Calculated properties

* ordered Sn₀.₂₅Ge₀.₂₅Si₀.₅N [I-4]: MACE-MPA-0 (machine-learned potential) (remark: doubtful: it relaxed to a cell whose proportions differ from the given one's by over 8%; without LO-TO splitting) highest zone-center phonon 890 cm⁻¹
* ordered LiCl₀.₅I₀.₅ [P4mm]: rev-vdW-DF2 (remark: without LO-TO splitting) highest zone-center phonon 323 cm⁻¹
* Co2AlNi [Pmmm]: PET-OMat-S (machine-learned potential) (remark: without LO-TO splitting) highest zone-center phonon 322 cm⁻¹
* AlGaNP [P3m1], ε_biax = +1.6% in the (0001) plane, all other strains zero: DFT (r2SCAN) (remark: without LO-TO splitting) highest zone-center phonon 706 cm⁻¹
* MgZnBr4 [Cmmm]: DFT (PBE) (remark: without LO-TO splitting) highest zone-center phonon 287 cm⁻¹
* Ba₃NbS₉SrTa [P3m1]: MACE-MPA-0 (machine-learned potential) (remark: without LO-TO splitting) highest zone-center phonon 424 cm⁻¹
* Al₂CuNi [Cm]: DFT (PBE) (remark: without LO-TO splitting) highest zone-center phonon 356 cm⁻¹
* MoS₂, two-dimensional structure, +3% uniaxial strain along the shortest lattice vector: PW91 (remark: without LO-TO splitting) highest zone-center phonon 451 cm⁻¹